First-principles data

Formula  Space group  System  Method  Result
tetragonal Mg5Rh4In  P4/mmm  V_In^{×}, calculated in a cell of 40 atoms  GGA-PBEsol  density of states within about 0.4 eV of the Fermi level 0.597 states/eV per atom
lithium niobate-type magnesium metatitanate  -  Mn_Ti, doped with 25% manganese  vdW-DF-cx  net spin moment of the cell 3 μB; largest spin moment on one atom 2.551 μB
rhombohedral FrKI2(10-10) surface  R-3m  thickness t = 9.0 Å  HISS+SOC  electron affinity 2.27 eV
Fe2NiZnN  P4/mmm  Mn substituting for Ni, 25% Mn  HSE06  net spin moment of the cell 25.8 μB; largest spin moment on one atom 3.716 μB
tetragonal BaPtGa3  I4mm  -  GGA-PBEsol  bulk modulus 73 GPa
monoclinic Sr3Pd2Ge4(110) surface  C2/m  thickness t = 7.8 Å  HISS  work function 3.40 eV
rhombohedral Cs5CuSb2(10-10) surface  R-3m  thickness t = 9.2 Å  HSE06  ionization potential 1.50 eV
NbO-type tungsten mononitride  -  -  HSE06  density of states within about 0.4 eV of the Fermi level 0.201 states/eV per atom